{"compound": "orthorhombic bismuth iridate", "space_group": "Imma", "method": "r2SCAN, with independent particles", "k (film, λ = 248 nm)": 1.39, "n_film(248 nm)": 2.72}
{"compound": "wulfenite (lead molybdate)", "method": "r2SCAN+U with the gap of HSE06, with independent particles", "k (film, λ = 248 nm)": 0.64, "n_film(248 nm)": 2.88}
{"compound": "TiSn3O5", "space_group": "P4mm", "method": "r2SCAN with the gap of HSE06, with independent particles", "k (film, λ = 248 nm)": 0.99, "n_film(248 nm)": 2.73}
{"compound": "monoclinic RbPbTiTaS6", "space_group": "P21/m", "method": "r2SCAN with the gap of HSE06, with independent particles", "k (film, λ = 248 nm)": 1.40, "n_film(248 nm)": 2.51}
{"compound": "rhombohedral Sc3TaC2N2", "space_group": "R-3m", "method": "r2SCAN, with independent particles", "k (film, λ = 248 nm)": 1.57, "n_film(248 nm)": 2.65}
{"compound": "rhombohedral Sc2CO", "space_group": "R-3m", "method": "r2SCAN, with independent particles", "k (film, λ = 248 nm)": 1.33, "n_film(248 nm)": 2.69}
{"compound": "triclinic Nb2Mo2O11", "space_group": "P-1", "method": "r2SCAN+U with the gap of HSE06, with independent particles", "k (film, λ = 248 nm)": 0.96, "n_film(248 nm)": 2.91}
{"compound": "orthorhombic Hf2ReH", "space_group": "Immm", "method": "r2SCAN, with independent particles", "k (film, λ = 248 nm)": 2.65, "n_film(248 nm)": 1.99}
{"compound": "delafossite CuCoO2", "space_group": "R-3m", "method": "r2SCAN+U with the gap of HSE06, with independent particles", "k (film, λ = 248 nm)": 1.70, "n_film(248 nm)": 2.88}
{"compound": "delafossite AgRhO2", "space_group": "R-3m", "method": "r2SCAN with the gap of HSE06, with independent particles", "k (film, λ = 248 nm)": 1.44, "n_film(248 nm)": 2.82}
{"compound": "orthorhombic CaLaAgSeS2", "space_group": "Pnma", "method": "r2SCAN with the gap of HSE06, with independent particles", "k (film, λ = 248 nm)": 1.55, "n_film(248 nm)": 2.80}
{"compound": "monoclinic Zr5Ta2Nb5O5N15", "space_group": "Cm", "method": "r2SCAN with the gap of HSE06, with independent particles", "k (film, λ = 248 nm)": 1.60, "n_film(248 nm)": 2.81}